Compound & Symmetry & Theory & ρ [g/cm3] & Cohesive energy per atom [eV/atom] \\
\hline
Mg3Ga6As8 & Pmm2 & DFT (r2SCAN) & 4.63 & 3.10 \\